Calculated properties

KNaGeF6 [F-43m], -1.5% biaxial (001) strain at constant perpendicular cell length
functional: HSE06@PBE
computed band-gap energy: 8.14 eV

CrFe2Co2Ni7 intermetallic [P-4m2]
functional: DFT (PBEsol)
mean atomic volume: 10.6 Å³/atom

hafnium zirconium molybdenum nitride (Hf2ZrMoN4) [P4mm]
functional: PET-OMat-S (machine-learned potential)
lowest zone-center optical phonon frequency (negative if imaginary): 48.43 cm-1

ordered W0.4Mo0.6N [P-6m2]
functional: PET-MAD-S 1.6 (machine-learned potential)
C44: 70.10 GPa
Poisson's ratio νH in the Hill approximation: 0.336
polycrystalline P-wave velocity: 6.102 km/s
transverse sound velocity vt of the polycrystalline aggregate: 3.032 km/s
Debye temperature derived from elastic moduli: 468.4 K

strontium titanium manganese oxide (Sr2TiMnO6) [Fm-3m], +1.2% equibiaxial strain in (001)
functional: DFT-LDA
remark: doubtful
me*: 0.50 m₀

iron cobalt nickel phosphide (Fe3CoNi2P3) [Amm2]
functional: DFT (PBE)
computed band-gap energy: 0.00 eV

titanium yttrium tantalum oxide (TiYTa2O8) [C2]
functional: MACE-MPA-0 (machine-learned potential)
bulk modulus: 89 GPa

GeSb2Te4 (GST-124), 2D slab, +1% uniaxial strain along the shortest lattice vector
functional: DFT (PBE)
strain energy per atom: 0.470 meV atom⁻¹
in-plane uniaxial stress (+ tensile, − compressive): 0.800 N/m

CuGa5Se8 [P-42m]
functional: PET-MAD-S 1.6 (machine-learned potential)
mean atomic volume: 24.0 Å³/atom

hafnium titanium zirconium oxide (HfTiZr2O8) [I-42m], +3% equibiaxial strain in (100)
functional: DFT (PBE)
computed band-gap energy: 3.39 eV

zirconium molybdenum telluride (ZrMoTe4) [Pmn2_1]
functional: PBE+D3(BJ)
volumetric mass density: 7.453 g/cc
mean nearest-neighbour (NN) spacing: 2.774 Å
lattice parameter a: 3.488 Å
cell parameter along the b axis: 6.783 Å
lattice parameter c: 13.14 Å
average of the 8 shortest interatomic distances from the Zr site: 2.941 Å

nickel gold germanide (NiAuGe2) [Pmn2_1]
functional: PET-OMat-S (machine-learned potential)
mean atomic volume: 17.1 Å³/atom